First-principles data

We ran rev-vdW-DF2 on the band of the Ge-C stretch of CH3 bonded to Ge (one mode per cell) at the reacting site after the step SiH3CH3(g) → SiH3* + CH3* (at neighbouring atoms of two dimers in one row (bare Ge and bare Ge)) on otherwise H-covered Si(001)-2×1 (2.4 nm² cell) (remark: not checked against measurements; the product may have lower forms) and found that its IR band intensity per simulation cell (electric field along the surface normal) is 2.2 km/mol.
We ran r²SCAN+rVV10 on a 3-layer stack of WSi2N4 in AbBcBbA BcCaCcB CaAbAaC stacking (sites labeled bottom to top, uppercase for anions and lowercase for cations) (remark: not checked against measurements) and found that its layer 2 character of the conduction-band minimum (bottom layer = 1) is 0.00 % and its layer 3 character of the conduction-band minimum (bottom layer = 1) is 100 %.
When a free-standing (100) film of 6 cation layers cut from rutile (P42/mnm) TiO2 (2×2 cell, with 3 HCl taken up on each face per 54 Å² cell) is calculated with r²SCAN+rVV10 (remark: not checked against measurements; sensitive to the arrangement of H; the k-mesh can miss a band edge), the electron affinity from the bulk band edge for the surface with the higher vacuum level is 5.94 eV and the electron affinity E_vac − E_C (bulk E_C, lower of the two faces' vacuum levels) is 5.87 eV.
When the Sn_In-Zn_Ga associate in InGaZnO₄ (indium gallium zinc oxide) in P2/m, #10 (cation-ordered cell, minimum-energy defect configuration for every charge state) is calculated with HSEsol (remark: not checked against measurements), the V_rel (q = 0) is 1.1 Å^3, the strain derivative of the formation energy in charge state 0 under tensile biaxial strain in the (001) plane is 20 meV/% and the strain coefficient of the formation energy for uniaxial stress along [100], tension positive, charge state q = 0 is 15 meV/%.
We ran HSE06 hybrid DFT on Na₂In in C222₁, #20 (DFT-r2SCAN optimised structure, a_0 < c_0 < b_0) (remark: its Fermi surface is small, so slight doping could change this greatly) and found that its average Fermi velocity is 4.23 ×10⁵ m/s.
We ran DFT (PBEsol) on O at the Cu(111)/bcc Ta(110) coincidence interface (0.78 nm² of interface per solute atom, supercell with 14:10 surface cells, rotation angle 10.2°, in-plane strains in Ta of 3.1% and -2.7%) (remark: not checked against measurements; an idealized interface, with no sites tried inside the Ta) and found that its lowest segregation energy, referenced to an interstitial site in bulk Cu (negative values favour segregation) is -4.31 eV.
We ran PBEsol + a wind-force scattering model on a single Al self-diffusion hop by the vacancy mechanism in Al₅W in P6₃22, #182 (hop by (0.34, 0.34, 0.25) in crystal coordinates, 2.75 Å long, Al sites 2b → 6g) (remark: the same calculation in r2SCAN missed its lab check; the calculated sign isn't robust; its sign is often wrong in transition metals) and found that its wind effective charge–resistivity product K for current along the hop direction (negative if the atom is pushed with the electrons) is -15 μΩ cm.
We ran RPBE on sigma-5 (310)[001] symmetric tilt grain boundary in fcc Rh with S impurity (area per solute atom of 0.91 nm²) (remark: the same calculation in r2SCAN missed its lab check) and found that its impurity segregation energy from substitutional solution in bulk rhodium, energetically most favourable site (negative if bound) is -1.65 eV.